DFT results

Li5Mn3O8 in F222 was studied in r2SCAN+U, where its mass density equals 4.06 g cm⁻³, its ΔE vs. competing phases equals 32 meV/atom and its density of states at the Fermi level equals 0.05 per eV per atom.
MnAsO₄·H₂O in C2/c, No. 15 was studied in DFT-PBEsol, where its mass density equals 3.70 g cm⁻³.
Within DFT-r2SCAN, K₃Cl₇ in C2/m, No. 12 is found to have a mass density of 1.87 g cm⁻³, a ΔE vs. competing phases of 17 meV/atom and a cohesive energy per atom of 2.55 eV/atom.
FeRbO₂ in Ima2, No. 46 was studied in r2SCAN+U, where its mass density equals 4.22 g cm⁻³ and its ΔE vs. competing phases equals 11 meV/atom.
CoSrGe₂O₆ in P3̄1m, No. 162 was studied in r2SCAN+U, where its mass density equals 5.06 g cm⁻³ and its ΔE vs. competing phases equals 64 meV/atom.
PaKO₃ in Pm3̄m, No. 221 was studied in DFT-r2SCAN, where its mass density equals 6.39 g cm⁻³ and its cohesive energy per atom equals 6.49 eV/atom.
Within r2SCAN+rVV10, Co₄ZnS₅ in Cmc2₁, No. 36 is found to have a mass density of 4.21 g cm⁻³, a ΔE vs. competing phases of 42 meV/atom and a cohesive energy per atom of 4.25 eV/atom.
GaNa₉S₆ in I4̄, No. 82 was studied in DFT-r2SCAN, where its mass density equals 2.13 g cm⁻³ and its cohesive energy per atom equals 3.10 eV/atom.
Within DFT-r2SCAN, RuCrBaH₆ in Cc, No. 9 is found to have a mass density of 4.79 g cm⁻³, a ΔE vs. competing phases of 36 meV/atom and a cohesive energy per atom of 3.19 eV/atom.
Co₆Nb₄Ti₃ in R3̄m, No. 166 was studied in DFT-PBE, where its mass density equals 7.98 g cm⁻³, its ΔE vs. competing phases equals -9 meV/atom, its cohesive energy per atom equals 5.98 eV/atom and its density of states at the Fermi level equals 1.08 per eV per atom.
Within r2SCAN+U, Ni2PtO4 in Cmmm is found to have a mass density of 8.20 g cm⁻³ and a ΔE vs. competing phases of 28 meV/atom.
Within r2SCAN+rVV10, BaSiO₂Cl₂ in P6₃/mmc, No. 194 is found to have a mass density of 3.02 g cm⁻³, a ΔE vs. competing phases of 62 meV/atom and a cohesive energy per atom of 5.54 eV/atom.
Mn₂Sr₅O₉ in Cm, No. 8 was studied in r2SCAN+U, where its mass density equals 5.14 g cm⁻³.
Within DFT-PBE, SnHgCs₂ in Cmcm, No. 63 is found to have a mass density of 5.01 g cm⁻³, a ΔE vs. competing phases of 12 meV/atom and a cohesive energy per atom of 1.47 eV/atom.
EuPt4Ag in F-43m was studied in DFT-r2SCAN, where its mass density equals 15.84 g cm⁻³, its ΔE vs. competing phases equals -19 meV/atom, its cohesive energy per atom equals 5.27 eV/atom and its density of states at the Fermi level equals 0.94 per eV per atom.
Within DFT-PBE, Fe₂NaF₆ in C2/m, No. 12 is found to have a mass density of 3.34 g cm⁻³, a ΔE vs. competing phases of -23 meV/atom and a cohesive energy per atom of 4.27 eV/atom.
FeCuRb₂Cl₆ in P3̄m1, No. 164 was studied in r2SCAN+rVV10, where its mass density equals 3.43 g cm⁻³, its ΔE vs. competing phases equals -14 meV/atom and its cohesive energy per atom equals 3.43 eV/atom.
ZnCu₂BaSe₃ in P4₂/mmc, No. 131 was studied in r2SCAN+rVV10, where its mass density equals 5.87 g cm⁻³, its cohesive energy per atom equals 3.74 eV/atom and its density of states at the Fermi level equals 0.003 per eV per atom.
Cs₃BP₂ in Immm, No. 71 was studied in r2SCAN+rVV10, where its mass density equals 3.57 g cm⁻³, its ΔE vs. competing phases equals 19 meV/atom and its cohesive energy per atom equals 3.20 eV/atom. Experimentally, Cs3BP2 (monoclinic) has a density of 3.548 g/cm³ (single crystal, X-ray density).
Sn₂Th₃Se₈ in R3̄m, No. 166 was studied in r2SCAN+rVV10, where its mass density equals 5.66 g cm⁻³, its ΔE vs. competing phases equals 123 meV/atom and its cohesive energy per atom equals 5.10 eV/atom.
Ru₂B in Pnnm, No. 58 was studied in DFT-PBE, where its mass density equals 9.93 g cm⁻³, its ΔE vs. competing phases equals 215 meV/atom, its cohesive energy per atom equals 6.59 eV/atom and its density of states at the Fermi level equals 0.99 per eV per atom.
Within DFT-PBE, Be₁₇Sc₂ in R3̄m, No. 166 is found to have a mass density of 2.26 g cm⁻³, a cohesive energy per atom of 3.95 eV/atom and a density of states at the Fermi level of 0.20 per eV per atom. In the lab, Be17Sc2 (phase not stated) shows a density of 2.146 g/cm³ (X-ray density).
Within DFT-r2SCAN, LiBC₃ in Cm, No. 8 is found to have a mass density of 2.08 g cm⁻³, a ΔE vs. competing phases of 76 meV/atom, a cohesive energy per atom of 6.31 eV/atom and a density of states at the Fermi level of 0.02 per eV per atom.
Au4Al in P4/mcc (no spin) was studied in DFT-r2SCAN, where its mass density equals 15.14 g cm⁻³, its cohesive energy per atom equals 3.60 eV/atom and its density of states at the Fermi level equals 0.22 per eV per atom. As measured, Au4Al (cubic, P4132) has a density of 16.2 g/cm³.